{"formula": "La2BiI5", "sg": "No. 12", "xc": "HSE06", "computed bandgap energy [eV]": 1.20}
{"formula": "NiGa2O4", "sg": "No. 74", "xc": "r²SCAN+U", "site magnetic moment (max.) [Bohr magnetons]": 1.69, "μ0M [T]": 0.00, "energy gain of the FM state over the most stable alternative spin configuration [meV per magnetic atom]": -6}
{"formula": "Na2CaPbO4", "sg": "No. 13", "xc": "PBE", "volume per atom [A^3/atom]": 14.0}
{"formula": "MgFeInS4", "sg": "P3m1", "xc": "r2SCAN", "volume per atom [A^3/atom]": 22.6}